r2SCAN+rVV10 run on isolated slab with 4 metal-atom layers built from bulk ferroelectric Pca21 HfO2 in the (111) orientation, polarization along c, 1 OH⁻ adsorbed on the positive surface and 1 H⁺ on the negative surface per 45 Å² cell (remark: not checked against measurements; sensitive to the arrangement of H; the k-mesh can miss a band edge) finished: χ (bulk CBM, P⁺ surface) = 2.05 eV, electron affinity of the P− face measured from the bulk EC = 1.62 eV
one-shot HSE06 on r2SCAN+rVV10 orbitals and geometries run on isolated slab with 8 metal-atom layers built from bulk P42/nmc Hf0.5Zr0.5O2 in the (112) orientation, orientation referred to a 3.6 Å × 3.6 Å × 5.2 Å cell, cation planes alternately Hf and Zr, peroxide formed by adding 1 O per 37 Å² to each face (remark: not checked against measurements; the k-mesh can miss a band edge) finished: average bulk-based EA of the two surfaces = 2.26 eV
HSE06 on r2SCAN+rVV10 geometries run on isolated slab with 6 metal-atom layers built from bulk ferroelectric Pca21 ZrO2 in the (010) orientation, P ∥ c, 2 × (O → 2 F) per face, 27 Å² cell (remark: not checked against measurements; it may have no barrier to the lower form; only metastable; the k-mesh can miss a band edge) finished: depth of the bulk conduction band minimum below the higher of the two surface vacuum levels = 5.16 eV, χ (bulk CBM, lower-E_vac side) = 3.20 eV